Calculated properties

H atom loss from gaseous SiH2(OH)2 to form SiH(OH)2 by CCSD(T)//ωB97X-D3(BJ) (remark: not checked against measurements) -> bond dissociation energy at 0 K 4.05 eV
the gas-phase dissociation MoOCl4 → MoCl4 + O by CCSD(T)//ωB97X-D3(BJ) (remark: not checked against measurements; some of this molecule's thresholds have a large triples correction) -> bond dissociation energy at 0 K 4.83 eV
gas-phase dissociation GeH(OMe)2 → GeH(OMe) + OCH3 by CCSD(T)//ωB97X-D3(BJ) (remark: not checked against measurements) -> bond dissociation energy at 0 K 2.18 eV
gas-phase dissociation i-C4H10 → iPr + CH3, parent molecule: isobutane by B2GP-PLYP-D3(BJ)//ωB97X-D3(BJ) (remark: not checked against measurements) -> bond dissociation energy at 0 K 3.58 eV
loss of NCO from Zr(NCO)4 to give Zr(NCO)3 in the gas phase by B2GP-PLYP-D3(BJ)//ωB97X-D3(BJ) (remark: not checked against measurements) -> bond dissociation energy at 0 K 5.33 eV
gas-phase dissociation SnCl3(NEt2) → SnCl3 + NEt2 by ωB97M-V//ωB97X-D3(BJ) (remark: not checked against measurements) -> bond dissociation energy at 0 K 2.53 eV
gas-phase dissociation GaEtCl2 → GaCl2 + C2H5 by ωB97M-V//ωB97X-D3(BJ) (remark: not checked against measurements) -> bond dissociation energy at 0 K 3.02 eV
loss of OH from TiF3(OH) to give TiF3 in the gas phase by r2SCAN-D4//ωB97X-D3(BJ) (remark: not checked against measurements) -> bond dissociation energy at 0 K 4.76 eV
gas-phase dissociation (SiMe2OMe)2O → CH3OSi(CH3)OSi(CH3)2OCH3 + CH3, parent molecule: 1,3-dimethoxytetramethyldisiloxane by ωB97M-V//ωB97X-D3(BJ) (remark: not checked against measurements) -> bond dissociation energy at 0 K 4.15 eV
gas-phase dissociation WMe → W + CH3 by ωB97M-V//ωB97X-D3(BJ) (remark: not checked against measurements; a ground state's spin is unsure) -> bond dissociation energy at 0 K 2.71 eV
gas-phase dissociation SiMe2(OSiH3) → SiMe2 + SiH3O by ωB97M-V//ωB97X-D3(BJ) (remark: not checked against measurements) -> bond dissociation energy at 0 K 4.39 eV
the gas-phase dissociation tBu-amd → CH3C(N)NC(CH3)3 + tBu, parent molecule: the neutral radical of the N,N'-di-tert-butylacetamidinato ligand by r2SCAN-D4//ωB97X-D3(BJ) (remark: not checked against measurements) -> bond dissociation energy at 0 K 2.47 eV
Br atom loss from gaseous MnBr(CO)4 to form Mn(CO)4 by r2SCAN-D4//ωB97X-D3(BJ) (remark: not checked against measurements; a ground state's spin is unsure) -> bond dissociation energy at 0 K 3.34 eV
loss of OH from PtO(OH) to give PtO in the gas phase by B2GP-PLYP-D3(BJ)//ωB97X-D3(BJ) (remark: not checked against measurements; spin-contaminated) -> bond dissociation energy at 0 K 3.17 eV
O atom loss from gaseous SeOF2 to form SeF2 by PBE0-D3(BJ)//ωB97X-D3(BJ) (remark: not checked against measurements) -> bond dissociation energy at 0 K 4.47 eV
Cl atom loss from gaseous CoCl(CO)3 to form Co(CO)3 by PBE0-D3(BJ)//ωB97X-D3(BJ) (remark: not checked against measurements; a ground state's spin is unsure) -> bond dissociation energy at 0 K 3.46 eV
gas-phase dissociation Ru(cod) → Ru + cod, cod: 1,5-cyclooctadiene by PBE0-D3(BJ)//ωB97X-D3(BJ) (remark: not checked against measurements; an atom's spin-orbit lowering may be too small) -> bond dissociation energy at 0 K 3.00 eV
the gas-phase dissociation RuCpMe(CO) → RuMe(CO) + Cp by r2SCAN-D4//ωB97X-D3(BJ) (remark: not checked against measurements) -> bond dissociation energy at 0 K 3.63 eV
the gas-phase dissociation SeI3 → SeI2 + I by ωB97M-V//ωB97X-D3(BJ) (remark: not checked against measurements) -> bond dissociation energy at 0 K 0.15 eV
Br atom loss from gaseous CrBr2 to form CrBr by PBE0-D3(BJ)//ωB97X-D3(BJ) (remark: not checked against measurements) -> bond dissociation energy at 0 K 3.14 eV
loss of NH2 from NbO(NH2) to give NbO in the gas phase by ωB97M-V//ωB97X-D3(BJ) (remark: not checked against measurements) -> bond dissociation energy at 0 K 3.67 eV
gas-phase dissociation Nb(NtBu)Br3 → Nb(NtBu)Br2 + Br by r2SCAN-D4//ωB97X-D3(BJ) (remark: not checked against measurements) -> bond dissociation energy at 0 K 4.03 eV
the gas-phase dissociation SiMe(NC4H8) → Si(NC4H8) + CH3, ligand: pyrrolidino by PBE0-D3(BJ)//ωB97X-D3(BJ) (remark: not checked against measurements) -> bond dissociation energy at 0 K 2.99 eV
loss of OH from HOCH2CH2OH to give CH2CH2OH in the gas phase, parent molecule: ethylene glycol by r2SCAN-D4//ωB97X-D3(BJ) (remark: not checked against measurements) -> bond dissociation energy at 0 K 3.76 eV